Within HSE06@PBE, tetragonal Ca2InTaO6 (I4/m) is found to have a calculated direct band gap of 5.864 eV.
β-BeO was studied in r2SCAN, where its calculated direct band gap equals 8.078 eV. Experimentally, BeO (P63mc) has a band gap of 10.4 eV.